Calculated properties

1. Zn5S3Te2 (R3m), Cl_S (site 3 of 3), 1 in 12: HSE06 energy of substitution 1.55 eV
2. (10-10) In4Rh2IrBa surface (R-3m), 6.5 Å film: r2SCAN+SOC work function Φ 3.67 eV
3. zincblende beryllium monosulfide (F-43m), Ir_Be, 1 in 27: PBEsol+SOC net μ_spin per cell 2.931 μ_B, largest local spin magnetic moment μ_spin 1.428 μ_B, largest magnitude of the atomic orbital moment μ_L 0.401 μ_B
4. SnZrBr6 (C2/m), In substituting for Sn, 1 in 4: HSE06+D3(BJ) theoretical largest E_g near the Fermi energy 0.960 eV, theoretical electronic gap between occupied and empty levels 0.623 eV, net μ_spin per cell 1 μ_B, largest local spin magnetic moment μ_spin 0.329 μ_B